Computed values

| compound | space group | case | method | magnetic moment [μB/atom] |
|---|---|---|---|---|
| nickel(II) bromide | No. 166 | +0.8% biaxial strain in the (0001) plane | r2SCAN+rVV10 | 0.7 |
| Fe5Co6Pt | Pmmm | +5.4% shear strain between [100] and [001] | DFT (LDA) | 1.9 |
| AlMn2W | No. 225 | - | PW91 | 0.2 |
| SrPbRu2O6 | I-42m | +0.8% biaxial strain in the (100) plane | DFT-PBE | 0.4 |